When a sheet of SnGeS2Se2 [Pm] (2 layers) is calculated with r2SCAN+D3(BJ), the cleavage energy Ecl is 0.3 J m⁻².

We ran DFT-PBEsol on the (110) surface of TaNb3 [Fm-3m] (4.7 Å film) and found that its work function φ is 4.6 eV.

When strontium digallide (SrGa₂) [P6/mmm, no. 191] is calculated with rev-vdW-DF2, the density of states N(E) averaged over approximately EF ± 0.4 eV is 0.428 states/eV per atom.

We ran TPSS on Hf_{Zr} in zirconium diphosphide (ZrP₂) [Pnma, no. 62] (1 in every 8 substituted) (remark: doubtful: it includes the strain energy of another functional's geometry) and found that its substitution energy E_sub is 0.2 eV.

When AlAsIn₂Sb₂(112̄0) [P3m1, no. 156] (slab thickness = 4.4 Å) is calculated with hybrid DFT (HSE06), the E_vac − E_VBM is 5.4 eV.

We ran HSE03 on CdZn2O3 [R3] and found that its theoretical widest DOS gap near the Fermi level EF is 1.529 eV and its theoretical ε(lowest unoccupied) − ε(highest occupied) is 1.529 eV.

We ran DFT (r2SCAN) on a (112̄0) slab of C₂TaV (thickness ≈ 9 Å, indexed as {110} in the underlying cubic cell) and found that its density of states N(E) averaged over approximately EF ± 0.2 eV is 0.412 states/eV per atom.

We ran DFT (LDA) on In_{Ge} (4-fold site) in Ge₃N₈Sn₃ [R3̄m, no. 166] (1 in every 6 substituted) (remark: doubtful) and found that its net spin magnetisation per cell is 0.000 μ_B and its maximum spin magnetic moment on a single atom is 0.000 μ_B.

We ran DFT-PBE on Al₂GaInN₆Y₂ [P1, no. 1] and found that its theoretical density is 5.005 g/cm^3, its mean NN distance is 1.999 Å, its a is 5.348 Å, its b-axis lattice constant is 5.966 Å, its c-axis length is 5.980 Å and its mean separation ⟨d⟩ between gallium and its 4 closest neighbors is 1.961 Å.

We ran DFT-PBEsol on Ti_{Nb} in Li₂NbO₆Ta [R3̄, no. 148] (1 in every 4 substituted) (remark: doubtful: the moment doesn't fit the electron count, so bands are partly filled on this k-mesh) and found that its theoretical widest DOS gap near the Fermi level EF is 2.818 eV and its theoretical ε(lowest unoccupied) − ε(highest occupied) is 0.000 eV.

When AlGaS₃(001) [C2/m, no. 12] (slab thickness = 13.8 Å) is calculated with DFT-PBE, the CBM depth below vacuum is 5.1 eV.

When AlMn₂Zn [P4/mmm, no. 123] is calculated with DFT-PBEsol, the density of states N(E) averaged over approximately EF ± 0.2 eV is 0.727 states/eV per atom, the average electron speed at the Fermi level is 3.599 10⁵ m/s, the near-EF spin polarization is -50.97 % and the maximum spin magnetic moment on a single atom is 2.622 μ_B.